Formula, Space group, Theory, Modulus of rigidity [GPa], Modulus of elasticity in tension [GPa], Poisson's ratio (μ), Mass per unit volume [g/cc], Bulk modulus −V(∂P/∂V) [GPa], Universal anisotropy index A^U, measured
Pd4Pt2B, Fddd, DFT-r2SCAN, 37.2, 105, 0.41, 13.9, 195, 0.62, -
Ag4InF7, P-1, DFT-r2SCAN, 13.2, 36.0, 0.37, 6.52, 33.3, 5.9, -
ZrBe13, Fm-3c, DFT-r2SCAN, 141, 308, 0.10, 2.77, 127, 0.04, "shear modulus = 131 GPa (D2_3), Young's modulus = 324 GPa (266 K), density = 2.7 g/cm³ (ceramic, 298 K), bulk modulus = 122 GPa (D2_3)"
MgCo5MnO12, P1, r2SCAN+U+rVV10, 56.6, 142, 0.26, 5.01, 71.7, 5.9, -
NiZn2In, Cmcm, DFT-r2SCAN, 33.1, 88.1, 0.33, 8.05, 87.3, 2.0, -
(H5O2)(BF4), P2_1/c, r2SCAN+rVV10, 9.6, 24.9, 0.30, 1.96, 20.3, 0.42, -
Nb2Ir2InSb, I-42d, DFT-r2SCAN, 74.6, 197, 0.32, 11.2, 184, 0.02, -
K3PO3S, R3c, DFT-r2SCAN, 15.4, 39.6, 0.29, 2.33, 30.6, 0.16, -
CaIrGaSn, Amm2, DFT-r2SCAN, 39.0, 99.9, 0.28, 8.40, 70.8, 1.0, -
HfZrTa4, F-43m, DFT-r2SCAN, 20.8, 59.6, 0.43, 13.7, 150, 0.08, -
RhSi4As4, P1, DFT-r2SCAN, 43.7, 113, 0.29, 4.95, 90.5, 0.31, -
CaPt2B2C, I4/mmm, DFT-r2SCAN, 74.9, 199, 0.33, 9.93, 190, 0.81, -
zinc selenate (ZnSeO4), Pnma, DFT-r2SCAN, 34.0, 87.8, 0.29, 4.63, 65.4, 0.30, -
SrPb(OH)2Br2, Cm, DFT-r2SCAN, 13.1, 34.2, 0.31, 5.19, 28.0, 0.41, -
K2RuO3(OH)2, P212121, DFT-r2SCAN, 13.8, 36.0, 0.30, 3.10, 30.4, 0.35, -
TaRuP, Pnma, DFT-r2SCAN, 126, 330, 0.31, 12.4, 284, 0.19, -
BaSr2Si3O9, P-1, DFT-r2SCAN, 38.4, 98.3, 0.28, 4.13, 74.1, 0.61, -
Y6SbTe3S2, C2/m, r2SCAN+rVV10, 40.8, 103, 0.27, 5.80, 74.1, 1.6, -
Co5Ir, Cmmm, DFT-r2SCAN, 100, 259, 0.29, 11.6, 209, 1.5, -
Pd2InF8, C2/m, r2SCAN+rVV10, 20.4, 54.7, 0.34, 5.46, 48.9, 3.5, -
LaYAg2Bi4, P4mm, r2SCAN+rVV10, 27.9, 73.1, 0.31, 9.84, 62.7, 0.68, -
MoTeO6, R-3, DFT-r2SCAN, 104, 216, 0.04, 5.49, 67.6, 2.3, -
Sr2Pd3InGe4, P-4m2, DFT-r2SCAN, 31.3, 83.6, 0.33, 7.22, 83.6, 0.24, -
Zr2Mn3Si4, P2_1/c, DFT-r2SCAN, 84.9, 206, 0.21, 5.73, 118, 0.58, -
Ti2PdZn5, I4/mmm, DFT-r2SCAN, 58.2, 151, 0.29, 7.52, 122, 1.2, -
Gd3CuSiS7, P6_3, DFT-r2SCAN, 38.7, 98.6, 0.27, 5.31, 72.7, 0.18, -
Sc4InC2S, P-6m2, DFT-r2SCAN, 72.3, 177, 0.22, 4.27, 105, 0.20, -
C12H8MnN6O5, P-1, r2SCAN+rVV10, 15.2, 39.5, 0.30, 1.96, 25.1, 3.2, -
MgCoGa, Imma, DFT-r2SCAN, 71.1, 174, 0.22, 5.79, 104, 0.27, -
C15H17N3O, P-1, r2SCAN+rVV10, 4.6, 12.3, 0.34, 1.37, 12.9, 2.0, -
FeV3O8, Cm, r2SCAN+U, 64.7, 170, 0.32, 4.04, 154, 0.38, -
NiCu2Sn4, C2/m, DFT-r2SCAN, 42.3, 110, 0.30, 8.28, 89.6, 0.54, -